First-principles data

Crystal; Space group; System; Method; Result
orthorhombic GeS; Pnma; -0.8% uniaxial strain along [001]; r2SCAN+rVV10; "strain energy 0.118 meV per atom; uniaxial normal stress (compression negative) -0.222 GPa"
trigonal Se; P3121; +2.25% shear strain between [0001] and [1-100]; PET-MAD-S 1.6+D3(BJ) (machine-learned potential); "strain energy 0.702 meV per atom; stress in shear 0.354 GPa"